Task: estimate the r²SCAN+rVV10 result for MoTa$_2$BAs (Cmcm).
Answer: calculated band-gap energy 0.0 eV

Task: estimate the r²SCAN+U result for a MoV$_2$O$_7$(100) slab (P2$_1$3).
Answer: E$_{ads}$ (H$_2$O, metal/metalloid ion site) -1.04 eV, E$_{ads}$ (NH$_3$, metal/metalloid ion site) -1.37 eV and adsorption energy difference (H$_2$O minus NH$_3$) at a metal or metalloid cation site 0.33 eV

Q: What does r²SCAN give for an AlFe$_3$Sc$_2$(11$\bar{2}$0) slab (P6$_3$/mmc)?
A: The surface formation energy is 1.9 J/m².

Task: estimate the r²SCAN result for a HfScAgSe$_4$(10$\bar{2}$) slab (Pm) (remark: may be polar).
Answer: surface formation energy 0.4 J/m²

Task: estimate the GGA-PBEsol result for La3Y2Hf5N10 (C2/m).
Answer: mass density 10.03 g/cm3, formation energy ΔE$_{cp}$ relative to the most competing phases 19 meV atom⁻¹ and DOS at E$_F$ 0.24 per eV per atom

Q: What does r²SCAN give for Co5ZnAl4 (P4/mmm)?
A: The compression modulus is 147 GPa.

Task: estimate the r²SCAN result for TiGe$_3$O$_8$ (P2$_1$/c).
Answer: compression modulus 247 GPa

Task: estimate the r²SCAN result for an YIn$_7$Ge$_7$O$_{28}$C(110) slab (P1).
Answer: surface formation energy 1.0 J/m²

Q: What does r²SCAN give for a neutral nitrogen monovacancy in ScYN$_2$ (Pna2$_1$) (μ_N at the N-rich limit)?
A: The formation energy E$_f$ is 3.8 eV.

Task: estimate the GGA-PBEsol result for Ir$_3$Zr$_3$SiP$_2$ (P$\bar{6}$2m).
Answer: E$_f$ -1.2 eV per atom

Task: estimate the r²SCAN+rVV10 result for Ru$_2$LaCa$_2$O$_7$ (Cmc2$_1$) (remark: the magnetic order is undecided).
Answer: largest local moment 0.88 μB, magnetization 0.00 T, spin polarization ratio at the Fermi energy (absolute value) 0.00 % and E(lowest non-FM order) − E(FM) -4 meV per magnetic atom

Task: estimate the r²SCANh result for Sr4Ag6HgCd(AsO4)6 (P-1).
Answer: calculated band-gap energy 2.4 eV

Task: estimate the r²SCAN result for a TaTiLaO$_6$(10$\bar{1}$2) slab (P$\bar{3}$1m).
Answer: surface formation energy 0.8 J/m²

Q: What does r²SCAN+rVV10 give for NbNF (P4/mmm)?
A: The cell volume per atom is 12 A^3/atom.

Task: estimate the HSE result for NiCu11Ge3Sb (P21/m).
Answer: net spin moment 0.0 μB/atom

Q: What does r²SCAN give for TlTi$_2$C (P6$_3$/mmc)?
A: The E$_f$ is -0.7 eV per atom.

Q: What does r²SCAN+rVV10 give for a CuCsS(010) slab (Cmcm)?
A: The ionization energy (IE) calculated with a semilocal XC functional is 2.80 eV and the depth of the conduction band minimum below the vacuum level in semilocal DFT is 1.06 eV.

Task: estimate the r²SCAN+rVV10 result for ordered CdTe$_{0.5}$Se$_{0.25}$S$_{0.25}$ (Pc).
Answer: calculated band-gap energy 1.2 eV

Q: What does r²SCAN give for Pb2Mn2O7 (Fd-3m)?
A: The largest local moment is 2.43 μB, the magnetization is 0.38 T, the spin polarization ratio at the Fermi energy (absolute value) is 64 % and the E(lowest non-FM order) − E(FM) is 44 meV per magnetic atom.

Q: What does r²SCAN give for Y$_2$O$_3$ (P4$_2$/nmc)?
A: The E$_f$ is -3.7 eV per atom.
When Y2O3 (cubic, Ia-3) is measured, the formation enthalpy is -1905 kJ/mol (298 K).

Task: estimate the r²SCAN+rVV10 result for MgSiTe₃ (R3̄, #148).
Answer: E$_f$ -0.4 eV per atom

Task: estimate the r²SCAN (on a learned potential's structures, which DFT didn't relax again where its forces were small, with any size correction from that potential's own relaxations) result for Nd2Ti3O9 (Cm) (ion: Cu, by: interstitial, directions: 1).
Answer: diffusion barrier of interstitial copper along the most favourable path 4.15 eV

Q: What does a learned potential, on a structure that the potential relaxed and DFT didn't give for GaNaGeO$_4$ (R3)?
A: The V$_{MLIP}$ (MLIP-relaxed geometry, not DFT-relaxed) is 13.98 A^3/atom, the MLIP formation energy (MLIP-relaxed structure, no DFT relaxation) is -2.138 eV per atom and the ΔE$_{MLIP}$ vs. competing phases (MLIP-relaxed, not DFT-relaxed) is 12 meV atom⁻¹.

Task: estimate the r²SCAN result for the (100) surface of Na23LiGe2Si9O32(O2)2 (P1).
Answer: surface formation energy 0.4 J/m²